Calculated properties

Formula & System & Theory & Remark & Result \\
\hline
amorphous gallium-zinc oxide (5:1 Ga:Zn) & Ga atom (bonded to 5 O at 1.82 to 2.04 Å), pristine, quenched model 3 & LAK on r2SCAN geometries & such values missed their lab check; a learned potential made the glass & quadrupole coupling C_Q of ⁷¹Ga -15.8 MHz \\
amorphous In-Ga-Zn oxide (In:Ga:Zn = 1:4:1) & Ga atom (bonded to 5 O at 1.84 to 2.18 Å), defect-free, quenched sample 3 & LAK on r2SCAN geometries & such values missed their lab check; a learned potential made the glass & quadrupole coupling C_Q of ⁷¹Ga 16.9 MHz \\
amorphous gallium-zinc oxide (2:1 Ga:Zn) & Ga atom (bonded to 4 O at 1.78 to 1.90 Å) (the higher in coupling of 2 such), pristine, quenched model 7 & LAK on r2SCAN geometries & such values missed their lab check; a learned potential made the glass; the sign means little, as η is near 1 & quadrupole coupling C_Q of ⁷¹Ga 30.6 MHz \\
amorphous indium-gallium oxide (1:5 In:Ga) & Ga atom (bonded to 4 O at 1.82 to 1.94 Å), pristine, quenched model 8 & LAK on r2SCAN geometries & such values missed their lab check; a learned potential made the glass & quadrupole coupling C_Q of ⁷¹Ga 15.4 MHz \\
amorphous indium-gallium oxide (1:1 In:Ga) & Ga atom (neighbours O at 1.85, 1.86, 1.94 and 2.05 Å; H at 1.80 Å; nearest metal Ga at 2.91 Å; 1.6 Å from the defect) at an O vacancy holding one H (charge +1; as H on metal; the missing O was bonded to 1 In and 2 Ga; nearest metals Ga at 1.6 Å, In at 2.1 Å, Ga at 2.1 Å, In at 3.5 Å and Ga at 3.7 Å) & LAK on r2SCAN geometries & such values missed their lab check; a learned potential made the glass & quadrupole coupling C_Q of ⁷¹Ga -14.6 MHz; field-gradient asymmetry η 0.71 \\
amorphous gallium-zinc oxide (1:1 Ga:Zn) & Ga atom (bonded to 4 O; 3.97 Å from the defect) at an O vacancy (charge 0; the missing O was bonded to 1 Ga and 2 Zn; nearest metals Ga at 1.4 Å, Zn at 1.5 Å, Zn at 1.8 Å, Ga at 3.3 Å and Ga at 3.4 Å) & LAK on r2SCAN geometries & such values missed their lab check; a learned potential made the glass; the sign means little, as η is near 1 & quadrupole coupling C_Q of ⁷¹Ga 13.3 MHz \\
amorphous indium-gallium oxide (1:2 In:Ga) & Ga atom (with a share of the trapped electrons; neighbours O at 1.84, 1.89 and 1.94 Å; nearest metal In at 2.74 Å; 1.8 Å from the defect) at an O vacancy (charge 0; the missing O was bonded to 2 In and 1 Ga; nearest metals In at 1.8 Å, Ga at 1.8 Å, In at 2.5 Å, Ga at 3.6 Å and Ga at 3.6 Å) & HSE06 on r2SCAN geometries & such values missed their lab check; a learned potential made the glass & quadrupole coupling C_Q of ⁷¹Ga -16.2 MHz; field-gradient asymmetry η 0.77 \\
amorphous 1:2:1 indium-gallium-zinc oxide & Ga atom (bonded to 4 O; 2.70 Å from the defect) at interstitial H (charge -1; as H on metal; nearest metals Ga at 1.6 Å, Ga at 2.7 Å, Zn at 2.7 Å, Zn at 3.0 Å and Zn at 3.3 Å) & LAK on r2SCAN geometries & such values missed their lab check; a learned potential made the glass; usually not the lowest form at this charge & quadrupole coupling C_Q of ⁷¹Ga 17.2 MHz \\
amorphous form of Ga$_2$O$_3$ & Ga atom (bonded to 5 O; 3.61 Å from the defect) at an O vacancy holding one H (charge +1; as H on metal; the missing O was bonded to 3 Ga; nearest metals Ga at 1.8 Å, Ga at 2.2 Å, Ga at 2.3 Å, Ga at 3.1 Å and Ga at 3.6 Å) & HSE06 on r2SCAN geometries & such values missed their lab check; a learned potential made the glass; the sign means little, as η is near 1 & quadrupole coupling C_Q of ⁷¹Ga 6.2 MHz \\
amorphous phase of InGaZnO$_4$ (3 K/ps quench) & Ga atom (bonded to 4 O; 2.26 Å from the defect) at an O vacancy holding two H (charge +2; as one H on metal and a hydroxyl; the missing O was bonded to 2 In and 2 Zn; nearest metals In at 2.1 Å, In at 2.1 Å, Zn at 2.2 Å, Zn at 2.5 Å and Ga at 3.4 Å) & r2SCAN meta-GGA & such values missed their lab check; a learned potential made the glass & quadrupole coupling C_Q of ⁷¹Ga 21.3 MHz; field-gradient asymmetry η 0.66 \\